compound  space group  system  functional  first-shell Li bond distance (max.) [Å]  out-of-plane strain ε⊥ for the (010) orientation [%]
CuLi4NBrCl  No. 44  -0.5% biaxial strain in the (010) plane  r2SCAN meta-GGA  1.992  0.327